When Nb6InS8 (P3) is calculated with r2SCAN meta-GGA, the formation energy per atom is -1.25 eV per atom.
When the (101) surface plane of Rh4PtGa5 (P4/mmm) (8.6 Å thick film) is calculated with r2SCAN meta-GGA, the surface energy γ is 1.90 J m-2.
When a (110) thin film of Ti6C5 (approx. thickness 9 Å, Zr instead of the outermost Ti) is calculated with HSE06 hybrid DFT, the computed energy gap is 0.00 eV.
We ran mBEEF on the (100) surface of Na3Tl2Br5 (C2/m) (18.9 Å film) (remark: doubtful: it includes the strain energy of another functional's geometry) and found that its surface energy γ is 0.22 J m-2.
We ran DFT (PBEsol) on Pd2Ni6N (Fm-3m) (remark: without LO-TO splitting) and found that its maximum zone-center phonon frequency (no LO-TO splitting) is 547 cm^-1.
We ran r2SCAN meta-GGA on CaCu2Ge (P63/mmc) and found that its V/N is 18.4 Å3/atom.
We ran PET-OMat-S (machine-learned potential) on the (110) surface of CsKAgSb (Ama2) (12.8 Å film) and found that its surface energy γ is 0.37 J m-2.
When the (110) surface plane of NiAu2 (I4/mmm) (4.0 Å thick film) is calculated with DFT-LDA, the net spin moment is 0.14 μB per atom.
We ran r²SCAN+D3(BJ) on a sheet of ThSe2Cl2 (C2/m) (2 layers) and found that its mean nearest-neighbour distance is 2.615 Å, its thickness between the outermost atoms is 10.87 Å and its average interlayer distance d is 6.403 Å.
We ran r2SCAN meta-GGA on the (11-20) surface plane of KCaSbI6 (P312) (3.9 Å thick film) and found that its E_vac − E_CBM is 4.25 eV.
When Cu substituting for Au in TiAu4Zn3 (P4/mmm) (sublattice concentration 1/16) is calculated with DFT (PBEsol), the substitution energy is 0.38 eV.
We ran HSE06 hybrid DFT on a neutral Fe-on-Zn antisite in WFe4Zn (F-43m) (24-atom cell) and found that its electronic density of states near the Fermi level (within about 0.4 eV) is 0.396 states/eV per atom, its degree of spin polarisation around EF is 12.66 %, its total spin magnetic moment of the cell is 39.18 μ_B and its highest spin moment of any atom is 3.327 μ_B.